DFT results

crystal & case & functional & remark & electron-impact total ionization cross section (TICS) at 10 eV [Å²] & electron-impact total ionization cross section (TICS) at 12 eV [Å²] & electron-impact total ionization cross section (TICS) at 15 eV [Å²] & electron-impact total ionization cross section (TICS) at 20 eV [Å²] & electron-impact total ionization cross section (TICS) at 30 eV [Å²] & electron-impact total ionization cross section (TICS) at 50 eV [Å²] \\
\hline
gaseous AlFCl & name: chlorofluoroaluminium & binary-encounter-Bethe (BEB) theory on Hartree-Fock orbitals with an ωB97M-V threshold & not checked against measurements & 0.122 & 0.372 & 1.03 & 2.53 & 4.65 & 6.31 \\